Computed values

With HSE06 ΔSCF on r²SCAN+rVV10 geometries, we obtain for an In atom (in CH4InO; bonded to O and C, and to 2 O of the surface) of the adsorbed product of the step O-InMe2* + H2O → O-InMe(OH)* + CH4 (earlier: InMe3 binds at O-H and loses Me as CH4) on α-cristobalite SiO2(101) slab with single (Q3) silanols at a coverage of 4.9 nm⁻² (adsorption density 0.61 nm⁻²) (remark: not checked against measurements; the product may have lower forms) a binding-energy shift ΔE_B of the In 3d5/2 peak from In with 3 C neighbours in trimethylindium vapour of 0.65 eV.
With r²SCAN ΔSCF on r²SCAN+rVV10 geometries, we obtain for an In atom (in C2H6In; bonded to 2 C, and to 2 O of the surface) of reacted InMe3 (split into C2H6In (on O) and CH3 (on Al)) on amorphous Al2O3 with 7.2 OH per nm² (coverage 0.90 per nm²) (remark: not checked against measurements; one small patch, and a learned potential made the glass; the surface is metastable, as it has a lower form; other products may be lower) a binding-energy shift ΔE_B of the In 3d5/2 peak from In with 3 C neighbours in trimethylindium vapour of -0.73 eV, an initial-state part of the In 3d5/2 shift (relative to In bonded to 3 C in gaseous InMe3) of 0.19 eV and a final-state (screening) part of the In 3d5/2 shift (relative to In bonded to 3 C in gaseous InMe3) of -0.92 eV.
With HSE06 ΔSCF on r²SCAN+rVV10 geometries, we obtain for a surface In atom (bonded to 3 O, and to C of the adsorbate; 0.5 Å below the adsorbate-free surface's top heavy atom) beside reacted ZnEt2 (split into C2H5Zn (on O) and C2H5 (on In)) on bare a-InGaZnO4 surface (adsorption density 0.86 nm⁻²) (remark: its lab check passed, but had no case like this; one small patch, and a learned potential made the glass; other products may be lower) an In 3d5/2 binding energy shift relative to the substrate peak of -0.26 eV.
With RPBE ΔSCF on r²SCAN+rVV10 geometries, we obtain for an In atom (bonded to O and 2 C) of gaseous isopropoxodimethylindium (InMe2(OiPr)) (isolated gas-phase molecule) (remark: its lab check passed, but lacked some of these elements) a binding-energy shift ΔE_B of the In 3d5/2 peak from In with 3 C neighbours in trimethylindium vapour of 0.18 eV.
With PBEsol ΔSCF on r²SCAN+rVV10 geometries, we obtain for an In atom (in C2H6In; bonded to 2 C, and to Cl of the surface) of reacted InMe3 (split into C2H6ClIn (with Cl from the slab, with no bond to the surface) and CH3 (on Si)) on Si(100)-(2×1), with one Cl on each dimer atom (coverage 0.85 per nm²) (remark: not checked against measurements; other products may be lower) a binding-energy shift ΔE_B of the In 3d5/2 peak from In with 3 C neighbours in trimethylindium vapour of -0.19 eV.
Calculations on a surface In atom (bonded to 3 P, and to Cl of the adsorbate; 0.3 Å below the adsorbate-free surface's top heavy atom) beside the adsorbed product of the step MoO2Cl2 → MoO2Cl* + Cl* on bare, unpassivated (110) InP (adsorption density 0.68 nm⁻²) with HSE06 ΔSCF on r²SCAN+rVV10 geometries (remark: its lab check passed, but had no case like this; the product may have lower forms) yield an In 3d5/2 binding energy shift relative to the substrate peak of 0.19 eV.
Calculations on an In atom (bonded to 3 Cl, and to N of the surface) of intact adsorbed InCl3 on β-Si3N4(0001) surface with 6.0 NH2 and 6.0 NH groups per nm² (adsorption density 0.67 nm⁻²) with PBEsol ΔSCF on r²SCAN+rVV10 geometries (remark: not checked against measurements) yield a XPS chemical shift of In 3d5/2 vs. In bonded to 3 Cl in InCl3(g) of -3.57 eV.
Calculations on a surface In atom (bonded to 4 O and 2 F; 1.2 Å below the surface's top heavy atom; one of 3 alike) of fluorinated (111) surface of cubic bixbyite In2O3 with 3.4 bridging F atoms per nm² with PBEsol ΔSCF on r²SCAN+rVV10 geometries (remark: its lab check passed, but had no case like this) yield an In 3d5/2 binding energy shift relative to the substrate peak of 0.51 eV.
With r²SCAN ΔSCF on r²SCAN+rVV10 geometries, we obtain for an In atom (in CH3In; bonded to C, and to 2 Ru and 2 Al of the surface) of reacted InMe3 (split into CH3In (on Al and Ru) and 2 × CH3 (on Al and Ru)) on bare, unpassivated (110) RuAl (adsorption density 1.00 nm⁻²) (remark: not checked against measurements; other products may be lower) a core-level In 3d5/2 binding-energy shift (relative to In bonded to 3 C in gaseous InMe3, after adding the adsorbate-free surface's work function) of -2.00 eV, an initial-state part of the In 3d5/2 shift (relative to In bonded to 3 C in gaseous InMe3, after adding the adsorbate-free surface's work function) of 1.15 eV and a final-state (screening) part of the In 3d5/2 shift (relative to In bonded to 3 C in gaseous InMe3, after adding the adsorbate-free surface's work function) of -3.15 eV.
Calculations on an In atom (in C2H6In; bonded to 2 C, and to 2 Ni and 2 Al of the surface) of reacted InMe3 (split into C2H6In (on Al and Ni) and CH3 (on Al and Ni)) on bare, unpassivated (110) NiAl (adsorption density 1.08 nm⁻²) with PBEsol ΔSCF on r²SCAN+rVV10 geometries (remark: not checked against measurements; other products may be lower) yield a core-level In 3d5/2 binding-energy shift (relative to In bonded to 3 C in gaseous InMe3, after adding the adsorbate-free surface's work function) of -2.00 eV.
Calculations on an In atom (in C2H6In; bonded to 2 C, and to As of the surface) of reacted InMe3 (split into C2H6In (on As) and CH3 (on Ga)) on bare, unpassivated (110) GaAs (adsorption density 0.74 nm⁻²) with HSE06 ΔSCF on r²SCAN+rVV10 geometries (remark: not checked against measurements; other products may be lower) yield a binding-energy shift ΔE_B of the In 3d5/2 peak from In with 3 C neighbours in trimethylindium vapour of -0.76 eV.
With PBEsol ΔSCF on r²SCAN+rVV10 geometries, we obtain for an In atom (in ClIn; bonded to Cl, and to 3 Cu of the surface) of reacted InCl3 (split into ClIn (on Cu) and 2 × Cl (on Cu)) on clean Cu(111) (adsorption density 1.14 nm⁻²) (remark: not checked against measurements; other products may be lower) a ΔE_B(In 3d5/2) relative to In bound to 3 Cl in InCl3(g), with the adsorbate-free work function φ added to the Fermi-referenced E_B of -3.93 eV.